Ni₂ZnGe [Fm3̄m, cubic] by r²SCAN => crystallographic density Dx 8.99 g/cm^3, decomposition energy ΔEd (compound minus competing phases) 49 meV atom⁻¹, cohesive energy Ec 3.87 eV per atom, Fermi-level density of states 0.44 per eV per atom
LaPdGa3 [I4mm] by r²SCAN => crystallographic density Dx 7.54 g/cm^3, decomposition energy ΔEd (compound minus competing phases) 19 meV atom⁻¹, cohesive energy Ec 4.11 eV per atom, Fermi-level density of states 0.41 per eV per atom
Pt overlayer on Rh(111) (+2% applied strain) by PBE => center of the d band -2.51 eV, minimum energy change for swapping with a second-layer atom 0.30 eV, OH scaling-relation residual 0.13 eV, oxygen reduction reaction (ORR) overpotential 0.640 V, HER overpotential 0.16 V
ThRhAs [Pnma, orthorhombic] by GGA-PBEsol => ΔEf -1.19 eV per atom